Computed values

Crystal, Space group, System, Theory, Calculated VBM–CBM gap [eV], experiment
ZrO2, C2/m, "(100) surface, 19.0 Å film", DFT-PBEsol, 4.31, ZrO2 (phase not stated): band gap 5.8 eV (gate oxide)